Calculated properties

crystal, space group, functional, result
half-Heusler MgPtSb, F-43m, r2SCAN, number of electrons in occupied 5d states per Pt atom 9.3; E_F-referenced center of mass of the occupied Pt 5d partial DOS -3.56 eV; number of electrons in occupied 5s states per Sb atom 1.7; E_F-referenced center of mass of the occupied Sb 5s partial DOS -9.80 eV; number of electrons in occupied 5p states per Sb atom 3.9; E_F-referenced center of mass of the occupied Sb 5p partial DOS -3.55 eV
RaAc2PtO5, P4/mbm, r2SCAN, principal EFG component V_zz at the Ra site -11.1 ×10²¹ V/m²; electric field gradient asymmetry η at the radium nucleus 0.00; principal EFG component V_zz at the Ac site 20.3 ×10²¹ V/m²; electric field gradient asymmetry η at the actinium nucleus 0.19